Computed values

crystal; system; method; remark; E_initial w.r.t. isolated dangling bond (q = 0) + H₂(g) + hole at the Si₀.₇₅Ge₀.₂₅ VB edge [eV]
Si_3≡Si• centre near the interface of SiO₂ on Si₀.₇₅Ge₀.₂₅(001) strained to Si; 0.8 Å into the Si0.75Ge0.25 from interface 2, total charge +1, reaction: Si-H + H on an anion → bare Si + H2; r²SCAN; "one path at one site in one model; the H2 is bound to the site; the reactants have a lower arrangement; the same calculation in HSE06 missed its lab check"; 0.67